Formula  Space group  System  Method  Remark  Result
In2AlP2Sb  #44  -  PET-OMAD-S (machine-learned potential)  without LO-TO splitting  highest zone-center phonon 374 cm⁻¹
ordered Ta0.5Nb0.5P  #166  -  MACE-MPA-0 (machine-learned potential)  -  formation energy -0.54 eV per atom
Li8CoO6  #185  -  PBE  -  formation energy -1.72 eV per atom
ordered Mg0.75Zn0.25O  #166  +1% uniaxial strain along [0001]  PBE+D3(BJ)  -  calculated smallest direct gap 3.276 eV
fcc indium  -  -  SCAN  -  density of states within about 0.2 eV of the Fermi level 0.409 states/eV per atom; mean Fermi velocity 15.59 10⁵ m/s
InAlSb2  P-4m2  -1% biaxial strain in the (110) plane  MACE-MPA-0 (machine-learned potential)  -  energy relative to the unstrained cell 1.149 meV/atom; mean in-plane stress, positive in tension -0.564 GPa
magnesium telluride (MgTe)  #225  started as P3221  PBE+D3  -  bulk modulus 50 GPa
Pt2GeNi  #31  on the lattice of Pt2GeSi  WC  -  density of states within about 0.2 eV of the Fermi level 0.874 states/eV per atom